Computed values

Crystal  Symmetry  Functional  Result
orthorhombic Sr3Rh2Sn7  Cmmm  r²SCAN  ρλ along the worst axis 52.6 ×10⁻¹⁶ Ω m²
orthorhombic LiEu3O4  Pnma  r²SCAN  ρλ along the worst axis 139 ×10⁻¹⁶ Ω m²; current spin polarization 100 %
Sc3RhIn2  Cmmm  r²SCAN  ρλ along the worst axis 29.5 ×10⁻¹⁶ Ω m²
orthorhombic Ba2GaSi  Amm2  r²SCAN  ρλ along the worst axis 114 ×10⁻¹⁶ Ω m²; current spin polarization 8 %
MgIr4B3  Pmmm  r²SCAN  ρλ along the worst axis 34.4 ×10⁻¹⁶ Ω m²
tetragonal Cu2ZnAl  P4/mmm  r²SCAN  ρλ along the worst axis 10.6 ×10⁻¹⁶ Ω m²
orthorhombic zirconium cobalt (ZrCo)  Pnma  r²SCAN  ρλ along the worst axis 28.1 ×10⁻¹⁶ Ω m²
Sc4PdAg2Ga  R-3m  r²SCAN  ρλ along the worst axis 13.4 ×10⁻¹⁶ Ω m²
YZrAs2  P4/mmm  r²SCAN  ρλ along the worst axis 16.9 ×10⁻¹⁶ Ω m²
MgIr2Al  P4/mmm  r²SCAN  ρλ along the worst axis 12.2 ×10⁻¹⁶ Ω m²
tetragonal Sc2InGa2  P4/mbm  r²SCAN  ρλ along the worst axis 18.8 ×10⁻¹⁶ Ω m²
hexagonal ZrFe5  P6/mmm  r²SCAN  ρλ along the worst axis 14.4 ×10⁻¹⁶ Ω m²; current spin polarization 24 %
AgAu2In2  P4/mbm  r²SCAN  ρλ along the worst axis 14.5 ×10⁻¹⁶ Ω m²
tetragonal HfNb2Mo3  P4/mmm  r²SCAN  ρλ along the worst axis 9.33 ×10⁻¹⁶ Ω m²
orthorhombic Cu3TeS4  Pmn21  r²SCAN  ρλ along the worst axis 38.3 ×10⁻¹⁶ Ω m²
tetragonal Sr2Ag3In4Sn  P-4m2  r²SCAN  ρλ along the worst axis 27.4 ×10⁻¹⁶ Ω m²